Computed values

1. W$_2$SeTe$_3$ in P$\bar{3}$m1: mBEEF theoretical widest gap near the Fermi level 0.666 eV, theoretical gap between filled and empty levels 0.666 eV
2. scheelite SrWO$_4$ in I4$_1$/a, Cu dopant on a W site, 1-in-8 replacement: HLE16 (remark: doubtful) theoretical widest gap near the Fermi level 2.074 eV
3. YZnGeN3 in Cc, In substituting for Ge, 1 in 6: r²SCAN theoretical widest gap near the Fermi level 2.132 eV, theoretical gap between filled and empty levels 0.205 eV
4. Sr$_6$Cd$_4$GeP$_7$ in C2/m, pair in the close arrangement: N12-SX theoretical widest gap near the Fermi level 0.272 eV, theoretical gap between filled and empty levels 0.272 eV